DFT results

amorphous In-Zn oxide (In:Zn = 1:2), O atom (bonded to 2 In and 2 Zn; 2.69 Å from the defect) at an O vacancy (charge +2; the missing O was bonded to 1 In and 3 Zn; nearest metals Zn at 2.3 Å, In at 2.4 Å, Zn at 2.8 Å, Zn at 2.9 Å and Zn at 3.0 Å)
functional: HSE06 on r2SCAN geometries
remark: such values missed their lab check; a learned potential made the glass
quadrupole coupling C_Q of ¹⁷O: -2.92 MHz

glassy Ga₂O₃, O atom (bonded to 3 Ga; 2.86 Å from the defect) at interstitial H (charge -1; as H on metal; nearest metals Ga at 1.6 Å, Ga at 1.9 Å, Ga at 2.9 Å, Ga at 3.0 Å and Ga at 3.4 Å)
functional: r²SCAN
remark: such values missed their lab check; a learned potential made the glass; usually not the lowest form at this charge; includes a lasting rearrangement of the glass
quadrupole coupling C_Q of ¹⁷O: 5.05 MHz
field-gradient asymmetry η: 0.33

a-InGaZnO (In:Ga:Zn = 2:1:3), O atom (bonded to 3 In and 1 Zn; 3.56 Å from the defect) at an O vacancy (charge 0; the missing O was bonded to 3 In and 1 Zn; nearest metals In at 1.9 Å, Zn at 2.3 Å, In at 2.4 Å, In at 2.5 Å and Zn at 2.8 Å)
functional: HSE06 on r2SCAN geometries
remark: such values missed their lab check; a learned potential made the glass; it may ionize in a larger cell
quadrupole coupling C_Q of ¹⁷O: 2.65 MHz

a-InGaZnO (In:Ga:Zn = 2:3:1), O atom (of a hydroxyl; neighbours Ga at 1.89 Å (which has 4 O), Ga at 1.92 Å (5 O); H at 0.972 Å; 0.97 Å from the defect) at interstitial H (charge -1; as a hydroxyl; nearest metals Ga at 2.6 Å, Ga at 2.6 Å, Ga at 2.8 Å, Ga at 3.4 Å and Zn at 3.4 Å)
functional: LAK on r2SCAN geometries
remark: such values missed their lab check; a learned potential made the glass; it may ionize in a larger cell; metals trap two of the electrons, and in HSE06 such forms are almost never as stable as charge +1
quadrupole coupling C_Q of ¹⁷O: 7.83 MHz
field-gradient asymmetry η: 0.59